Task: estimate the r2SCAN result for the 24 Zn atoms in amorphous InGaZnO4 (cooled at 270 K/ps) (defect-free, quenched sample 1) (remark: such values missed their lab check; a learned potential made the glass).
Answer: avg. ⁶⁷Zn QCC magnitude (C_Q, all sites) 24.0 MHz and site-averaged magnitude of the ⁶⁷Zn NMR quadrupolar coupling C_Q (21 sites with 4 O in the first coordination shell) 22.7 MHz